Simulation summary

Crystal	Space group	Functional	Remark	net magnetic moment μ [μB/atom]
Cu2MgGeSe4	I-42m	HSE06 hybrid DFT	-	0.00
La6Ir3Sn	P21/m	r2SCAN+rVV10	-	0.00
Mg2CdZn2Se5	I-4m2	r2SCAN+rVV10	-	0.00
Hg3SbO4(BO3)	Pna2_1	r2SCAN meta-GGA	-	0.00
La6SbBr8	R-3	r2SCAN+rVV10	-	0.00
CaNiIn4	Cmcm	r2SCAN+rVV10	-	0.00
Zn2AuGaO4	I-42m	r2SCAN meta-GGA	-	0.00
SnVO4	Cmmm	r2SCAN+U	-	0.17
ZnGeAsP	I2_12_12_1	r2SCAN+rVV10	-	0.00
TaCo	R-3m	r2SCAN meta-GGA	-	0.09
HfZr3N2	P-3m1	r2SCAN meta-GGA	the magnetic order is undecided	0.13
Fe6CoAl	P4/mmm	r2SCAN meta-GGA	-	2.18
Hf2Zr8MnSb5	I422	r2SCAN meta-GGA	-	0.00
Y2Zr2N3	R-3m	r2SCAN meta-GGA	the magnetic order is undecided	0.14
Er2RhAl4Ge2	I4/mmm	r2SCAN meta-GGA	4f moments left out	0.00
Sc2AsS	R-3m	r2SCAN+rVV10	-	0.00
MnSn15O32	Fmmm	r2SCANh	the magnetic order is undecided	0.06
Li2SnSiS4	I-42m	HSE06 hybrid DFT	-	0.00
K2TeCl4	I4/mmm	r2SCAN+rVV10	-	0.00
AgAlSi3O8	P-1	r2SCAN meta-GGA	-	0.00
YCrB4	Pbam	DFT (PBEsol)	-	0.00
V6MnGa	Pm-3	r2SCAN meta-GGA	-	0.02
K2HgO2	I4/mmm	r2SCAN meta-GGA	-	0.00
Mg4Sb2O9	P-3c1	r2SCAN+rVV10	-	0.00